ordered InP$_{0.2}$Sb$_{0.8}$ (space group R3m, #160); PET-OMat-S (machine-learned potential); formation enthalpy: -0.10 eV atom⁻¹
RuCo$_{2}$Ni (space group P4/mmm, #123); MACE-MPA-0 (machine-learned potential); formation enthalpy: 0.15 eV atom⁻¹
YGa2Al3N6 (space group P3m1); MACE-MPA-0 (machine-learned potential); formation enthalpy: -1.04 eV atom⁻¹
TaMoN$_{2}$ (space group Imm2, #44); SCAN; formation enthalpy: -0.87 eV atom⁻¹
ordered ZnS$_{0.875}$Se$_{0.125}$ (space group P3m1, #156); LDA; formation enthalpy: -0.88 eV atom⁻¹
InGaNSb (space group Cm, #8); vdW-DF-cx; formation enthalpy: -0.06 eV atom⁻¹
Hf$_{2}$ZrC$_{3}$ (space group P2$_{1}$/m, #11); PBE; formation enthalpy: -1.01 eV atom⁻¹
ScYOsMg (space group F$\bar{4}$3m, #216); PBEsol; formation enthalpy: -0.17 eV atom⁻¹